How well do first-principles methods describe Y3CuSnSe7 (P63)?

Density. Calculations give 5.77 g/cm³ with r²SCAN+rVV10, 5.66 g/cm³ with r2SCAN and 5.71 g/cm³ with HSE06. In the lab it is 5.8564 g/cm³ (hexagonal, calculated from X-ray cell).

Lattice constant c. Calculations give 6.514 Å with r2SCAN and 6.474 Å with HSE06. Experiment gives 6.359 Å (hexagonal).

Lattice constant a. Calculations give 10.2 Å with r2SCAN and 10.19 Å with HSE06. In the lab it is 10.127 Å (hexagonal).